Task: estimate the r²SCAN+rVV10 result for RbKSiOSeS (P-1, #2).
Answer: abs(CQ) for O 4.00 MHz, highest NQR transition frequency for O 1.09 MHz, selenium electric field gradient (Vzz) 25.1 ×10²¹ V/m², electric field gradient asymmetry η at the selenium nucleus 0.29, sulfur electric field gradient (Vzz) 10.7 ×10²¹ V/m² and electric field gradient asymmetry η at the sulfur nucleus 0.14

Task: estimate the DFT (r2SCAN) result for Ca2Pd3Au (R-3m).
Answer: abs(CQ) for Pd 180 MHz and highest NQR transition frequency for Pd 54.0 MHz

Task: estimate the DFT (r2SCAN) result for the Zr-Mo-In compound Zr2MoIn (P4/mmm, #123).
Answer: abs(CQ) for Mo 4.69 MHz, highest NQR transition frequency for Mo 1.41 MHz, indium electric field gradient (Vzz) -5.29 ×10²¹ V/m², electric field gradient asymmetry η at the indium nucleus 0.00, abs(CQ) for In 98.7 MHz and highest NQR transition frequency for In 16.5 MHz

Task: estimate the DFT (r2SCAN) result for CaPd(BO3)2 (R-3, #148).
Answer: abs(CQ) for B 2.67 MHz, highest NQR transition frequency for B 1.34 MHz, oxygen electric field gradient (Vzz) 10.6 ×10²¹ V/m², electric field gradient asymmetry η at the oxygen nucleus 0.72, abs(CQ) for O 6.59 MHz and highest NQR transition frequency for O 1.82 MHz

Q: What does r²SCAN+rVV10 give for ScSBr (Pmmn, #59)?
A: The abs(CQ) for S is 2.07 MHz, the highest NQR transition frequency for S is 1.10 MHz, the bromine electric field gradient (Vzz) is -10.7 ×10²¹ V/m², the electric field gradient asymmetry η at the bromine nucleus is 0.21, the abs(CQ) for Br is 79.9 MHz and the highest NQR transition frequency for Br is 40.2 MHz.

Q: What does DFT (r2SCAN) give for ZrTaNb (Imma)?
A: The abs(CQ) for Ta is 1038 MHz, the highest NQR transition frequency for Ta is 222 MHz, the niobium electric field gradient (Vzz) is 10.6 ×10²¹ V/m², the electric field gradient asymmetry η at the niobium nucleus is 0.27, the abs(CQ) for Nb is 82.1 MHz and the highest NQR transition frequency for Nb is 13.6 MHz.

Task: estimate the DFT (r2SCAN) result for the Zr-Pd-Ga compound Zr4PdGa (I422, #97).
Answer: abs(CQ) for Pd 42.6 MHz, highest NQR transition frequency for Pd 12.8 MHz, gallium electric field gradient (Vzz) 6.24 ×10²¹ V/m², electric field gradient asymmetry η at the gallium nucleus 0.00, abs(CQ) for Ga 25.8 MHz and highest NQR transition frequency for Ga 12.9 MHz

Q: What does r²SCAN+rVV10 give for cesium cobalt palladium sulfide (Cs2CoPd2S4) (Fmmm, #69)?
A: The abs(CQ) for Co is 115 MHz, the highest NQR transition frequency for Co is 22.9 MHz, the sulfur electric field gradient (Vzz) is -4.18 ×10²¹ V/m², the electric field gradient asymmetry η at the sulfur nucleus is 0.92, the abs(CQ) for S is 7.02 MHz and the highest NQR transition frequency for S is 3.98 MHz.

Q: What does DFT (r2SCAN) give for scandium palladium germanide (Sc2PdGe) (P21/m, #11)?
A: The abs(CQ) for Ge is 21.0 MHz and the highest NQR transition frequency for Ge is 3.46 MHz.

Task: estimate the r²SCAN+U+rVV10 result for thallium copper manganese bromide (Tl2CuMnBr5) (Cmc21, #36).
Answer: abs(CQ) for Mn 13.5 MHz and highest NQR transition frequency for Mn 3.63 MHz

Q: What does DFT (r2SCAN) give for Sr2Ru2Si2C (C2/m)?
A: The abs(CQ) for Ru is 19.5 MHz, the highest NQR transition frequency for Ru is 5.24 MHz, the silicon electric field gradient (Vzz) is 3.75 ×10²¹ V/m², the electric field gradient asymmetry η at the silicon nucleus is 0.79, the carbon electric field gradient (Vzz) is -3.56 ×10²¹ V/m² and the electric field gradient asymmetry η at the carbon nucleus is 0.31.

Q: What does DFT (r2SCAN) give for V2Ni3Ga (Cmmm)?
A: The abs(CQ) for Ga is 16.1 MHz and the highest NQR transition frequency for Ga is 8.15 MHz.